First-principles data

Crystal	Symmetry	System	Theory	Remark	Result
Ni2GeMoRe2O14	P-31c	-	r2SCAN+U+rVV10	-	shear modulus μ 38 GPa; Young's modulus 96 GPa
Hf2Sc3Ge3	P63/mcm	-	DFT-r2SCAN	-	shear modulus μ 72 GPa; Young's modulus 177 GPa
GaNiLa2O6	C2/m	-	r2SCAN+U	-	E_form -2.74 eV atom⁻¹
SnLi2GeS4	Cm	-	DFT-r2SCAN	-	bulk modulus B0 31 GPa
WSi7Se8S7F	P1	-	r2SCAN+rVV10	-	average volume per atom 24.4 Å³ per atom
Ba3CdRu2O9	P63/mmc	-	DFT-r2SCAN	-	E_form -2.08 eV atom⁻¹
Bi4Nb22BaCs	P4mm	-	r2SCAN+rVV10	-	crystal density 7.80 g/cm^3; decomposition energy ΔEd (compound minus competing phases) 79 meV atom⁻¹; atomization energy per atom 5.85 eV atom⁻¹; density of states at the Fermi level 0.98 per eV per atom
DyTlSe2	R-3m	-	HSE06+D3	4f moments left out	net spin moment 0.00 μB/atom
Ba8Hf3Ta4O24	Cmmm	-	DFT-r2SCAN	-	shear modulus μ 86 GPa; Young's modulus 216 GPa
triclinic CaGe2O5	-	-	DFT-r2SCAN	-	mean surface energy of the equilibrium morphology 1.06 J m⁻²; surface area fraction of the dominant form on the equilibrium crystal shape 35 %; flatness of the crystal's equilibrium form 1.72; elongation of the equilibrium morphology 1.16; equilibrium morphology sphericity 0.86; formation energy at a particle size of 5 nm -2.179 eV atom⁻¹
MgBa4TeO8	Cmmm	-	QSGW	-	minimum vertical gap Eg,dir in qsGW 5.71 eV
ReY3C6	P63/m	-	DFT-r2SCAN	-	E_form -0.21 eV atom⁻¹
ZnMgTe2	I-42d	Li-for-Mg substitution	the study of a defect (r2SCAN, against HSE06's band edges, with one trapped carrier's self-interaction removed)	-	defect formation energy at mid-gap under the most favorable growth conditions -0.09 eV
Hf2Y3N5	R-3m	-	DFT-r2SCAN	-	crystal density 8.73 g/cm^3; decomposition energy ΔEd (compound minus competing phases) 8 meV atom⁻¹; atomization energy per atom 6.87 eV atom⁻¹; density of states at the Fermi level 0.20 per eV per atom
Ba12HfO20	I4/mmm	-	DFT-HSE06	-	calculated band gap 3.17 eV
HfCuRbS3(010) surface	Cmcm	-	DFT-r2SCAN	-	specific surface energy 0.33 J m⁻²